DFT results

Q: What does r2SCAN+SOC give for Ba6AgIn in P-6m2?
A: The electronic DOS in a window of about ±0.2 eV centered on the Fermi energy is 1.317 states/eV per atom.

Q: What does DFT-LDA give for a two-dimensional (2D) nanosheet of Bi2 Ge1 Te4 (biaxial in-plane strain ε = +1.6%)?
A: The wavenumber of the lowest-lying optical phonon at the Brillouin zone centre (negative if imaginary) is 31.40 1/cm.

Task: estimate the GGA-PBEsol result for Ir4 Mo2 Nb1 Si4 Ta1 in No. 6 ((001) biaxial strain, ε = -2.4%).
Answer: first-shell Nb bond distance (max.) 3.304 Å and out-of-plane strain ε⊥ for the (001) orientation 2.076 %

Q: What does PET-OMat-S (machine-learned potential) give for W4MoCAs4 in P3m1?
A: The E_f is 0.14 eV atom⁻¹.